Simulation summary

Q: What does r²SCAN give for BaLa2Zn3 (No. 123)?
A: The mean atomic volume is 28.6 Å^3/atom.

Q: What does HISS give for BiPbRu (No. 43)?
A: The mean atomic volume is 23.7 Å^3/atom.